First-principles data

Mn at the Σ3(112)[1-10] symmetric tilt GB in fcc Ir, 1.38 solute atoms per nm² by DFT (r2SCAN) (remark: this method missed its lab check) => segregation energy at the most favorable segregation site, referenced to the lowest-energy bulk Ir site (negative means segregation is favorable) -0.06 eV